Simulation summary

Ta₈Pt (Fmmm), (001) facet, 20.5 Å film by HSE03 → density of states within about 0.2 eV of the Fermi level 0.778 states/eV per atom
Rh2Ga2Ge (P-3m1), (10-10) surface, 7.2 Å film by N12 → work function 4.24 eV
Cd₃Zn₃S₄Te₂ (P3m1) by r2SCAN → lattice constant a 4.159 Å, lattice constant c 20.34 Å
Sc6AsP2Sb2Bi (C2/m) by SCAN (remark: doubtful: it includes the strain energy of another functional's geometry) → formation energy -1.27 eV per atom